Simulation summary

amorphous InGaZnO₄, O atom (neighbours Ga at 1.79 Å (which has 4 O), Ga at 1.79 Å (4 O); 2.96 Å from the defect) at an O vacancy holding one H (charge +1; as H on metal; the missing O was bonded to 1 Ga and 2 Zn; nearest metals Zn at 1.9 Å, Zn at 2.1 Å, Ga at 2.1 Å, Zn at 2.8 Å and In at 3.3 Å) by DFT (r2SCAN) (remark: such values missed their lab check; a learned potential made the glass; includes a lasting rearrangement of the glass; the sign means little, as η is near 1) => oxygen-17 quadrupolar coupling C_Q -4.33 MHz, electric field gradient asymmetry parameter 0.96
amorphous In-Ga-Zn oxide (In:Ga:Zn = 1:1:4), O atom (bonded to 4 Zn at 1.94 to 2.08 Å), defect-free, quenched sample 3 by r²SCAN with semicore states (remark: such values missed their lab check; a learned potential made the glass) => oxygen-17 quadrupolar coupling C_Q 3.78 MHz
amorphous multicomponent oxide with In, Ga and Zn cations in a mole ratio of 2:2:1, O atom (bonded to 2 Ga and 1 Zn; 2.91 Å from the defect) at interstitial H (charge +1; as a hydroxyl; nearest metals Zn at 2.3 Å, Zn at 2.5 Å, In at 2.7 Å, Ga at 2.9 Å and Ga at 3.0 Å) by DFT (r2SCAN) (remark: such values missed their lab check; a learned potential made the glass; includes a lasting rearrangement of the glass) => oxygen-17 quadrupolar coupling C_Q 5.77 MHz, electric field gradient asymmetry parameter 0.29
amorphous multicomponent oxide with In, Ga and Zn cations in a mole ratio of 3:1:1, O atom (bonded to 2 Ga and 1 Zn; to 2 In, 1 Ga and 1 Zn without the defect; 2.32 Å from the defect) at interstitial H (charge -1; as H on metal; nearest metals In at 1.9 Å, In at 1.9 Å, Ga at 2.7 Å, Zn at 3.0 Å and Zn at 3.0 Å) by LAK on r²SCAN geometries (remark: such values missed their lab check; a learned potential made the glass; usually not the lowest form at this charge; includes a lasting rearrangement of the glass) => oxygen-17 quadrupolar coupling C_Q 4.72 MHz
amorphous multicomponent oxide with In, Ga and Zn cations in a mole ratio of 2:1:1, O atom (bonded to 2 In and 1 Ga at 1.88 to 2.12 Å), defect-free quenched configuration #6 by r²SCAN with semicore states (remark: such values missed their lab check; a learned potential made the glass) => oxygen-17 quadrupolar coupling C_Q 5.37 MHz
amorphous In-Ga-Zn oxide (In:Ga:Zn = 2:1:3), O atom (bonded to 1 In and 3 Zn; 3.91 Å from the defect) at an O vacancy (charge 0; the missing O was bonded to 1 In, 2 Ga and 1 Zn; nearest metals Ga at 1.5 Å, In at 1.9 Å, Zn at 2.0 Å, Ga at 2.4 Å and In at 3.2 Å) by DFT (r2SCAN) (remark: such values missed their lab check; a learned potential made the glass; the sign means little, as η is near 1) => oxygen-17 quadrupolar coupling C_Q 3.09 MHz, electric field gradient asymmetry parameter 0.97
amorphous In-Ga-Zn oxide (In:Ga:Zn = 1:1:2), O atom (bonded to 2 In and 2 Zn; 3.24 Å from the defect) at an O vacancy (charge +2; the missing O was bonded to 2 In and 2 Zn; nearest metals In at 2.0 Å, Zn at 2.4 Å, In at 2.5 Å, Zn at 3.2 Å and Zn at 3.3 Å) by DFT (r2SCAN) (remark: such values missed their lab check; a learned potential made the glass; includes a lasting rearrangement of the glass; the sign means little, as η is near 1) => oxygen-17 quadrupolar coupling C_Q -1.68 MHz, electric field gradient asymmetry parameter 0.92
a-GaZnO (Ga:Zn = 1:2), O atom (bonded to 1 Ga and 3 Zn at 1.84 to 2.09 Å), defect-free quenched configuration #1 by LAK on r²SCAN geometries (remark: such values missed their lab check; a learned potential made the glass; the sign means little, as η is near 1) => oxygen-17 quadrupolar coupling C_Q -2.57 MHz
amorphous multicomponent oxide with In, Ga and Zn cations in a mole ratio of 3:1:2, O atom (bonded to 3 In and 1 Ga; 3.62 Å from the defect) at an O vacancy holding one H (charge +1; as H on metal; the missing O was bonded to 3 In; nearest metals In at 2.0 Å, In at 2.3 Å, In at 2.5 Å, Zn at 3.6 Å and In at 3.7 Å) by LAK on r²SCAN geometries (remark: such values missed their lab check; a learned potential made the glass) => oxygen-17 quadrupolar coupling C_Q 2.63 MHz
amorphous multicomponent oxide with In, Ga and Zn cations in a mole ratio of 1:4:1, O atom (bonded to 1 In, 1 Ga and 1 Zn; 3.52 Å from the defect) at an O vacancy holding one H (charge -1; as H on metal; the missing O was bonded to 3 Ga; nearest metals Ga at 1.8 Å, Ga at 2.2 Å, Ga at 2.4 Å, Ga at 2.8 Å and Zn at 3.2 Å) by LAK on r²SCAN geometries (remark: such values missed their lab check; a learned potential made the glass; it may ionize in a larger cell; metals trap two of the electrons, and in HSE06 such forms are almost never as stable as charge +1) => oxygen-17 quadrupolar coupling C_Q 4.76 MHz
amorphous multicomponent oxide with In, Ga and Zn cations in a mole ratio of 2:1:2, O atom (bonded to 1 In, 1 Ga and 2 Zn; 3.23 Å from the defect) at interstitial H (charge -1; as a hydroxyl; nearest metals Zn at 2.4 Å, Ga at 2.5 Å, Ga at 2.6 Å, In at 2.8 Å and Ga at 2.8 Å) by HSE06 on r²SCAN geometries (remark: such values missed their lab check; a learned potential made the glass; the structure isn't a minimum in HSE06; it may ionize in a larger cell; metals trap two of the electrons, and in HSE06 such forms are almost never as stable as charge +1; includes a lasting rearrangement of the glass) => oxygen-17 quadrupolar coupling C_Q 4.57 MHz
a-InGaO (In:Ga = 1:1), O atom (bonded to 1 In and 2 Ga; 2.58 Å from the defect) at interstitial H (charge -1; as a hydroxyl; nearest metals Ga at 2.5 Å, In at 2.6 Å, Ga at 2.8 Å, In at 3.2 Å and In at 3.3 Å) by HSE06 on r²SCAN geometries (remark: such values missed their lab check; a learned potential made the glass; metals trap two of the electrons, and in HSE06 such forms are almost never as stable as charge +1) => oxygen-17 quadrupolar coupling C_Q 6.34 MHz
amorphous multicomponent oxide with In, Ga and Zn cations in a mole ratio of 1:3:6, O atom (bonded to 1 Ga and 2 Zn; 2.80 Å from the defect) at an O vacancy holding two H (charge 0; as two H on metals; the missing O was bonded to 1 Ga and 3 Zn; nearest metals Ga at 1.9 Å, Zn at 2.0 Å, Zn at 2.0 Å, Zn at 2.3 Å and Ga at 3.4 Å) by DFT (r2SCAN) (remark: such values missed their lab check; a learned potential made the glass; the sign means little, as η is near 1) => oxygen-17 quadrupolar coupling C_Q 4.25 MHz, electric field gradient asymmetry parameter 0.90
a-InZnO (In:Zn = 2:1), O atom (bonded to 3 In and 1 Zn; 3.87 Å from the defect) at interstitial H (charge +1; as a hydroxyl; nearest metals Zn at 2.4 Å, In at 2.7 Å, In at 2.7 Å, Zn at 2.8 Å and In at 2.9 Å) by HSE06 on r²SCAN geometries (remark: such values missed their lab check; a learned potential made the glass; includes a lasting rearrangement of the glass) => oxygen-17 quadrupolar coupling C_Q 2.85 MHz
a-GaZnO (Ga:Zn = 1:5), O atom (bonded to 4 Zn; 3.17 Å from the defect) at interstitial H (charge -1; as H on metal; nearest metals Zn at 1.6 Å, Zn at 2.7 Å, Zn at 2.8 Å, Zn at 3.0 Å and Zn at 3.2 Å) by DFT (r2SCAN) (remark: such values missed their lab check; a learned potential made the glass; usually not the lowest form at this charge; includes a lasting rearrangement of the glass) => oxygen-17 quadrupolar coupling C_Q -1.40 MHz, electric field gradient asymmetry parameter 0.37
a-GaZnO (Ga:Zn = 2:1), O atom (bonded to 2 Ga and 1 Zn at 1.80 to 1.93 Å), defect-free quenched configuration #2 by r²SCAN with semicore states (remark: such values missed their lab check; a learned potential made the glass) => oxygen-17 quadrupolar coupling C_Q 5.48 MHz